Formula  Space group  System  Method  Result
monoclinic Ca1 La1 N4  #5  cell parameters taken from SrLaN₄  r²SCAN  resistivity at 300 K 32.2 μΩ cm
rhombohedral Br2 C1 Y2  #166  -  HSE06+D3(BJ)  volume 22.6 Å³ per atom